## CaSnS2 in P4/mmm, +1.5% biaxial strain in the (001) plane
optB88-vdW results
strain energy: 4.719 meV atom⁻¹
⟨σ∥⟩ (tension positive): 2.022 GPa

## AlZn3 in C2/m, -1% (010) biaxial strain
HISS results
remark: doubtful: the k-mesh, or the interpolation on it, may be too coarse
strain energy: 1.343 meV atom⁻¹
⟨σ∥⟩ (tension positive): -0.096 GPa

## monoclinic Cu2GeS3 in Cc, +1.5% biaxial strain in the (010) plane, other dimensions held
PET-OMat-S (machine-learned potential) results
strain energy: 4.312 meV atom⁻¹
⟨σ∥⟩ (tension positive): 2.371 GPa

## In6Au2AgNi3 in R-3, +1.5% (0001) biaxial strain
PET-MAD-S 1.6 (machine-learned potential) results
strain energy: 3.640 meV atom⁻¹
⟨σ∥⟩ (tension positive): 1.913 GPa

## CaKRbH4 in I4mm, [001]–[100] shear strain: +3.6%
r²SCAN results
strain energy: 0.965 meV atom⁻¹
shear component of the stress tensor: 0.421 GPa

## Mg2SSe in P-4m2, +1% biaxial strain in the (100) plane
GGA-PBEsol results
strain energy: 1.230 meV atom⁻¹
⟨σ∥⟩ (tension positive): 0.834 GPa

## barium zincate (BaZnO2) in P3121, -2.4% uniaxial strain parallel to [0001]
r²SCAN+SOC results
strain energy: 2.778 meV atom⁻¹
σ_uniaxial (tensile > 0): -2.211 GPa

## distrontium germanide (Sr2Ge) in Fm-3m, uniaxial strain ∥ [111]: -1.5%, transverse dimensions constant
SevenNet-0 (machine-learned potential) results
strain energy: 0.841 meV atom⁻¹
σ_uniaxial (tensile > 0): -0.485 GPa